Simulation summary

Q: What does r2SCAN+rVV10 give for Bi_6 cluster on the bare buckled-dimer Ge(100) surface in its p(2×2) cell (lowest total energy among the structures sampled, no cluster-surface reaction) (remark: this method missed its lab check; may include a change of the surface itself)?
A: The binding energy per atom against isolated adatoms (positive if bound) is 0.63 eV and the energy to detach one atom as an isolated adatom is 1.30 eV.